1. PbSSeSn, atomically thin sheet, biaxial in-plane strain ε = -1.5%: PW91 (remark: doubtful) electron affinity 3.28 eV